We ran ωB97M-V//r2SCAN+rVV10 on the reaction O-H* + Ru(chd)(CO)3 → O-Ru(CO)3(chd·H)* (Ru(chd)(CO)3 = tricarbonyl(1,3-cyclohexadiene)ruthenium) at a full inhibitor layer of (dimethylamino)trimethylsilane (bound by SiMe3(NMe2) + H* → SiC3H9* + C2H7N; 2.8 per nm²) on non-crystalline SiO2 with 4.1 surface OH groups per square nanometer (slab cell with a surface area of 1.45 nm²) (remark: not checked against measurements; from a constrained structure, not a true saddle; one patch of a glass that a learned potential made; the slab has a lower form) and found that its TS energy relative to separated reactants is 4.14 eV, its ETS − EIS, with the adsorbed state as initial state (IS) is 4.77 eV and its TS energy on the inhibited surface relative to that on the uninhibited surface, each at its best site is 4.24 eV.
When the reaction [C5H5N]* + Ru(chd)(CO)3 → [C5H5N]Ru(chd)(CO)2* + CO (Ru(chd)(CO)3 = tricarbonyl(1,3-cyclohexadiene)ruthenium) at a full inhibitor layer of pyridine (bound by pyridine → pyridine*; 2.5 per nm²) on Ru (0001), bare (slab cell with a surface area of 1.57 nm²) is calculated with rev-vdW-DF2//r2SCAN+rVV10 (remark: not checked against measurements), the TS energy relative to separated reactants is 1.11 eV, the ETS − EIS, with the adsorbed state as initial state (IS) is 1.69 eV, the reaction energy to the adsorbed products, relative to the separated reactants is 0.70 eV and the reaction energy from the separated reactants to the separated products is 0.81 eV.